Calculated properties

Crystal  Space group  System  Theory  Remark  Result
LaNiO6RuSr  Pc, no. 7  (001) face  r²SCAN  may be polar  surface energy σ 1.5 J/m^2
K2AgTaTe4  Fddd  -  Boltzmann equation in r2SCAN+rVV10  -  r2SCAN BTE mode-averaged phonon linewidth normalized by frequency at 300 K 11.93 %